* Sc2Si4O11 (space group P-1), at 6 GPa: rev-vdW-DF2 hole conductivity effective mass (directional harmonic mean) 2.246 m_0
* tetragonal NaMgSb (space group P4/nmm), uniaxial strain ε = +1% along [110]: DFT-PBEsol hole conductivity effective mass (directional harmonic mean) 0.388 m_0, energy difference ΔE with respect to the unstrained lattice 0.214 meV/atom, axial stress under uniaxial loading (tensile positive) 0.325 GPa
* ZrSrSbPO8 (space group Cm, monoclinic), on the lattice of SrZrSbAsO8: DFT-r2SCAN (remark: doubtful) hole conductivity effective mass (directional harmonic mean) 4.776 m_0
* hexagonal ZrSSe (space group P6<sub>3</sub>mc), constrained to the SnSSe lattice: DFT-r2SCAN hole conductivity effective mass (directional harmonic mean) 0.386 m_0
* monoclinic RbLiCuAs (space group P2<sub>1</sub>/m), +2% equibiaxial strain in (001): DFT-r2SCAN hole conductivity effective mass (directional harmonic mean) 0.462 m_0, energy difference ΔE with respect to the unstrained lattice 2.885 meV/atom, mean biaxial stress (tension positive) 0.910 GPa
* cubic Mg<sub>6</sub>SnO<sub>8</sub> (space group Fm-3m), -0.75% equibiaxial strain in (001): DFT-HSE06 (remark: doubtful) hole conductivity effective mass (directional harmonic mean) 1.522 m_0
* monoclinic CsKLaBiTe<sub>4</sub> (space group P2/m): r²SCAN+D3(BJ) hole conductivity effective mass (directional harmonic mean) 0.585 m_0
* monoclinic Sn<sub>4</sub>PbMgSe<sub>6</sub> (space group C2/m): DFT-r2SCAN (remark: doubtful) hole conductivity effective mass (directional harmonic mean) 0.163 m_0
* C10H15N3O8 (space group P1), at 2 GPa: r²SCAN+D3(BJ) (remark: doubtful) hole conductivity effective mass (directional harmonic mean) 6.901 m_0
* monoclinic Ag<sub>2</sub>GeS<sub>3</sub> (space group Cc): rMGGAC hole conductivity effective mass (directional harmonic mean) 0.583 m_0
* Mn4Si7 (space group P-4c2), -0.8% uniaxial strain along [001]: DFT-PBEsol hole conductivity effective mass (directional harmonic mean) 1.870 m_0, energy difference ΔE with respect to the unstrained lattice 0.844 meV/atom, axial stress under uniaxial loading (tensile positive) -2.929 GPa
* rhombohedral Mg<sub>2</sub>Cd<sub>3</sub>Se<sub>3</sub>Te<sub>2</sub> (space group R3m): DFT-r2SCAN hole conductivity effective mass (directional harmonic mean) 0.350 m_0
* monoclinic K<sub>4</sub>LiCuAsP (space group Cm): DFT-PBEsol (remark: doubtful) hole conductivity effective mass (directional harmonic mean) 1.988 m_0
* tetragonal Cs<sub>2</sub>Ca<sub>2</sub>AsSb (space group P4mm), constrained to the Cs<sub>2</sub>Sr<sub>2</sub>AsSb lattice: PBEsol+D3(BJ)+U+SOC (remark: doubtful) hole conductivity effective mass (directional harmonic mean) 1.239 m_0
* orthorhombic CdAlNO (space group Pmc2<sub>1</sub>), constrained to the ZnAlNO lattice: LAK (remark: doubtful) hole conductivity effective mass (directional harmonic mean) 1.010 m_0
* tetragonal Rb<sub>2</sub>CsNbO<sub>4</sub> (space group I-42m), shear strain of +1.5% between the [001] and [100] directions: DFT-r2SCAN (remark: doubtful) hole conductivity effective mass (directional harmonic mean) 2.972 m_0